DFT results

Calculations on a Mo antisite on the Nd site in β-RbNdMo2O8 (in the growth environment that most promotes this defect) with r2SCAN with HSE06 band edges yield a defect formation energy ΔHD,q (q = +3, EF = EV) of -5.08 eV, a defect formation energy ΔHD,q (q = +2, EF = EV) of -3.77 eV, a defect formation energy ΔHD,q (q = +1, EF = EV) of -1.69 eV, a defect formation energy ΔHD,q (q = 0, EF = EV) of 1.34 eV and a defect formation energy ΔHD,q (q = -1, EF = EV) of 6.20 eV.